Q: What does rev-vdW-DF2 give for a single Ta adatom on 1L-WSe2 (remark: the same calculation in r2SCAN+rVV10 missed its lab check on metal adatoms; a closer site of lower spin may have been missed; the adatom is metastable, as it's lower once it enters or rearranges the surface)?
A: The adsorption energy relative to the free atom (negative = bound) is -1.834 eV.

Task: estimate the HSE06 on r2SCAN+rVV10 geometries result for polar orthorhombic (Pca21) HfO2 with Gd on 6.25% of the cation sites and compensating vacancies on 1.56% of the O sites (clamped to the polar phase's (001) plane at +1% biaxial strain, in its own lowest orientation, one quasi-random Hf30Gd2O63 cell) (remark: not checked against measurements).
Answer: energy referenced to the polar Pca21 film -2.7 meV per formula unit

Q: What does LAK on r2SCAN geometries give for an In atom (bonded to 5 O and 1 H; to 5 O without the defect; 2.02 Å from the defect) at interstitial H (charge -1; as H on metal; nearest metals In at 1.9 Å, In at 2.0 Å, Zn at 2.9 Å, In at 3.1 Å and In at 3.1 Å) in amorphous indium-zinc oxide (2:1 In:Zn) (remark: such values missed their lab check, which had only other elements; a learned potential made the glass; usually not the lowest form at this charge)?
A: The quadrupole coupling constant C_Q of ¹¹⁵In is 103 MHz.

Task: estimate the DFT-r2SCAN result for a Ga atom (bonded to 4 O and 1 H; to 4 O without the defect; 1.80 Å from the defect) at an O vacancy with two H 4.0 and 5.8 Å away (charge +2; as one H on metal and a hydroxyl; the missing O was bonded to 3 Ga; the metals nearest to the vacant site are Ga at 2.1 Å, Ga at 2.2 Å, Ga at 2.6 Å, Ga at 2.8 Å and Ga at 3.0 Å) in amorphous indium-gallium oxide (1:5 In:Ga) (remark: not checked against measurements; a learned potential made the glass; includes a lasting rearrangement of the glass; without the cell's charged background, about 0.2 eV higher per unit of positive charge; with the core hole its sign may differ).
Answer: initial-state gallium 1s core-electron binding energy minus its mean value in the film without defects 0.36 eV and initial-state gallium 1s core-electron binding energy minus that of the same atom without the defect -0.03 eV

Task: estimate the DFT-PBEsol result for the band of the Mo-O stretch of O bonded to Mo (one mode per cell) at the reacting site after the step MoF6 → MoF5* + F* on adsorbate-free (-111) face of monoclinic-phase HfO2 (1.3 nm² cell) (remark: not checked against measurements; other bonds also changed, which the equation doesn't show; the product may have lower forms; rough, from few k-points).
Answer: in-plane IR intensity per cell (x + y) 160 km/mol

Task: estimate the DFT-HSE06 result for the Pt_Ge defect in rutile germanium dioxide (charge +1, spin 1/2, about D2h symmetry, nucleus: O with 2 Ge at 1.88 to 1.93 Å and 1 Pt at 1.95 Å, 1.95 Å from the atom with the most spin, mean of 4 alike).
Answer: oxygen-17 hyperfine interaction tensor eigenvalue closest to zero 3.45 MHz, intermediate-magnitude principal value of the ¹⁷O hyperfine tensor 4.18 MHz, largest-magnitude principal value of the ¹⁷O hyperfine tensor -24.1 MHz and A_iso^core(¹⁷O) 7.21 MHz

Task: estimate the r2SCAN with semicore states result for an O atom (bonded to 2 In and 1 Zn at 1.94 to 2.15 Å) in a-In–Ga–Zn–O with cation ratio In:Ga:Zn = 5:1:6 (defect-free, quenched sample 7) (remark: such values missed their lab check; a learned potential made the glass).
Answer: ¹⁷O quadrupolar coupling constant C_Q 4.55 MHz

Q: What does r2SCAN on HSE06 geometries give for the Si_Al defect in θ-alumina (space group C2/m) (charge 0, spin 1/2, on the Al site with 4 O at a mean 1.77 Å, about C1 symmetry, nucleus: Al with 6 O at 1.86 to 2.00 Å, 3.29 Å from the atom with the most spin) (remark: this charge is never the stable one)?
A: The ²⁷Al quadrupolar coupling constant is 2.44 MHz and the atomic spin population (Voronoi partitioning) is 0.011 electrons.

Q: What does DD-PBE0 on HSE06 geometries give for a nearest-neighbor N_O–B_Si pair in disilicon dinitride oxide (space group Cmc21) (charge 0, spin 1, about C1 symmetry, nucleus: N with 1 B at 1.59 Å and 1 Si at 1.80 Å, part of the defect and with the most spin)?
A: The isotropic hyperfine parameter A_iso of ¹⁴N is 26.8 MHz, the ¹⁴N dipolar HFCC A_dip (A∥ = A_iso + 2A_dip) is -20.8 MHz, the e²Qq/h (¹⁴N) is -3.79 MHz and the atomic spin population (Voronoi partitioning) is 1.652 electrons.

Task: estimate the HISS result for an In dangling bond (backed by two P and one O) with added F near the interface of Al2O3 on In-terminated InP(001) (0.4 Å into the InP from interface 1, the upper cation-terminated (001) face of InP against Al2O3) (remark: one site in one model; includes a wider rearrangement of the stack; the site was built around H, so may be tight; a lower structure may be missing; the passivant also bonds to other atoms; not checked against measurements).
Answer: energy change upon passivation, with atoms supplied by or released as F2 molecules and the Fermi energy at the center of the InP bandgap (negative when exothermic) -3.89 eV and passivation energy ΔE_pass with HF as precursor and 1/2 H2 as by-product (negative = exothermic), EF at midgap of InP -0.85 eV

Q: What does RPBE//r2SCAN+rVV10 give for the reaction Hf* + 4 F* + SiCl4(g) → Hf vacancy + HfF3Cl(g) + SiFCl3(g) at a top Hf atom (originally bonded to 6 F) on HfF4 (-111) surface (1.78 nm² cell) (remark: r2SCAN+rVV10 missed its lab check on which materials etch)?
A: The total reaction energy per atom removed is 0.91 eV.

Task: estimate the rev-vdW-DF2 result for an ordered monolayer of the carboxylic acid C8H8O2 (R-COOH → RCOO* + ½ H2, R = benzyl) on clean RuAl(110) surface (remark: not checked against measurements; r2SCAN+rVV10's magnetism here may be an artefact; a small difference, which magnifies errors; at one density or more, a ring has leant over, and binds through its carbons).
Answer: reaction energy ΔEr per molecule inserted into the monolayer (from 3.19 to 3.99 molecules/nm², negative if downhill) -0.9 eV

Q: What does DFT-r2SCAN give for a Ga atom (bonded to 4 O; 2.90 Å from the defect) at an O vacancy holding one H (charge -1; as H on metal; the missing O was bonded to 1 In, 1 Ga and 2 Zn; nearest metals Zn at 1.9 Å, Zn at 2.0 Å, Ga at 2.0 Å, In at 2.2 Å and Zn at 2.8 Å) in a-In–Ga–Zn–O with cation ratio In:Ga:Zn = 1:3:6 (remark: not checked against measurements; a learned potential made the glass; it may ionize in a larger cell; metals trap two of the electrons, and in HSE06 such forms are almost never as stable as charge +1; without the cell's charged background, about 0.2 eV higher per unit of positive charge; with the core hole its sign may differ)?
A: The initial-state gallium 1s core-electron binding energy minus its mean value in the film without defects is 0.26 eV and the initial-state gallium 1s core-electron binding energy minus that of the same atom without the defect is -0.02 eV.

Task: estimate the rev-vdW-DF2 result for the band of the symmetric Hf-N stretch of N bonded to two C and Hf (mixed with the rock of CH3 bonded to N; symmetric N-C stretch of CH3 bonded to N; one mode per cell) at the reacting site after the step Ge-H* + Hf(NMe2)4 → Ge-Hf(NMe2)3* + HNMe2 on Ge(111), with one H on each top Ge atom (1.2 nm² cell) (remark: the product may have lower forms).
Answer: avg. bond length (stretching bonds) 2.018 Å

Task: estimate the binary-encounter-Bethe (BEB) theory on G0W0 levels//ωB97X-D3(BJ) result for gaseous SiMe2(NC4H8) (name: dimethyl(pyrrolidino)silicon) (remark: not checked against measurements).
Answer: incident electron energy at maximum ionization cross section 70 eV

Task: estimate the ωB97M-V//ωB97X-D3(BJ) result for the gas-phase protolysis Ir(hfac)(CO)2 + HCl → IrCl(CO)2 + Hhfac (Hhfac: hexafluoroacetylacetone (enol), hfac: hexafluoroacetylacetonate) (remark: this method missed its lab check on transition metals' reaction enthalpies).
Answer: heat of reaction ΔH at 298 K 90.3 kJ mol⁻¹, reaction free energy ΔG at 100 °C and 1 bar 68.2 kJ mol⁻¹, reaction free energy ΔG at 200 °C and 1 bar 62.0 kJ mol⁻¹, reaction free energy ΔG at 300 °C and 1 bar 56.0 kJ mol⁻¹ and reaction free energy ΔG at 400 °C and 1 bar 50.0 kJ mol⁻¹

Q: What does ωB97M-V with measured sublimation enthalpies give for the reaction Pt(CH3)2(cod)(g) + CH3CH(CH3)OH(g) → Pt(s) + CH3C(CH3)O(g) + 5 C2H2(g) + 5 H2(g) (cod: 1,5-cyclooctadiene) (remark: this method missed its lab check)?
A: The ΔHr at 298 K is 11.29 eV.

Q: What does HSE06 ΔSCF on r2SCAN+rVV10 geometries give for a C atom (in C5H14NOSn; bonded to 3 H and C; one of 2 alike) of the adsorbed product of the step O-Sn(iPr)(NMe2)2* + H2O → O-Sn(iPr)(NMe2)(OH)* + HNMe2 (earlier: Sn(iPr)(NMe2)3 binds at O-H and loses NMe2 as HNMe2) on amorphous InGaZnO4 with 6.9 OH groups/nm² (coverage 0.86 per nm²) (remark: its lab check passed, but had no case like this; one small patch, and a learned potential made the glass; the surface is metastable, as it has a lower form; the product may have lower forms)?
A: The EB(C 1s) (adsorbate-free surface E_vac = 0, calibrated to one experimental line) is 290.00 eV.

Task: estimate the DFT-r2SCAN result for an Ni atom inserted into amorphous TiSi2O6 (charge +1, Fermi level at mid-gap, mean over cells' lowest sites) (remark: not checked against measurements; a learned potential made the glass; the glass settled further in some cells).
Answer: E_sol (ref. bulk Ni) 0.56 eV and solution energy relative to a free Ni atom -4.03 eV

Task: estimate the DFT-HSE06 result for the N_O defect in zircon (ZrSiO4) (charge +3, spin 1, about C1 symmetry, nucleus: O with 1 Si at 1.63 Å and 2 Zr at 2.12 to 2.35 Å, 2.7 Å from the atom with the most spin) (remark: this charge is never the stable one; a lower, rearranged state exists).
Answer: oxygen-17 hyperfine interaction tensor eigenvalue closest to zero -2.13 MHz, intermediate-magnitude principal value of the ¹⁷O hyperfine tensor -2.22 MHz, largest-magnitude principal value of the ¹⁷O hyperfine tensor -8.95 MHz and A_iso^core(¹⁷O) 1.54 MHz

Task: estimate the DFT-HSE06 result for near-interface O vacancy in Si2N2O/Si(001) (0.3 Å into the amorphous Si2N2O from interface 1, at a site bonded to 2 Si) (remark: one site in one model; includes a wider rearrangement of the stack; not converged with the cell's size; this method missed its lab check; includes rebonding).
Answer: total mass-weighted displacement, +2/0 6.8 amu^½ Å

Task: estimate the rev-vdW-DF2 result for the reaction Rh(EtCp)(CO)2* → Rh(EtCp)(CO)* + CO* on Rh(111) precovered with 1.3 (EtCp) per nm² (1.57 nm² cell).
Answer: Rh–C distance in the transition state, breaking bond 2.49 Å, imaginary frequency of the transition state (magnitude, rigid slab) 149 cm^-1, q_Bader(ads) at the TS -0.29 e and zero-point energy correction to the forward activation energy -0.01 eV

Q: What does harmonic transition-state theory on RPBE//rev-vdW-DF2 give for Co(CH2CHCH2)(CO)3* dissociation into Co(CO)3* and CH2CHCH2* on the Co/Si-terminated CoSi2(110) surface (remark: an adsorbed state has a lower form, perhaps behind a barrier; the path may rise further; only an estimate, as no saddle converged; further bonds break past the saddle; the reactant is unbound in this method, so this means little)?
A: The log10 of the forward rate constant in s⁻¹ at 200 °C is 12.2, the log10 of the forward rate constant in s⁻¹ at 300 °C is 12.2 and the log10 of the forward rate constant in s⁻¹ at 400 °C is 12.2.

Task: estimate the DFT-r2SCAN result for an In atom (bonded to 6 O; 2.92 Å from the defect) at interstitial H (charge +1; as a hydroxyl; nearest metals Ga at 2.4 Å, Ga at 2.7 Å, In at 2.8 Å, In at 2.8 Å and In at 2.8 Å) in amorphous indium-gallium oxide (1:1 In:Ga) (remark: such values missed their lab check, which had only other elements; a learned potential made the glass).
Answer: quadrupole coupling constant C_Q of ¹¹⁵In 255 MHz and EFG asymmetry parameter η 0.76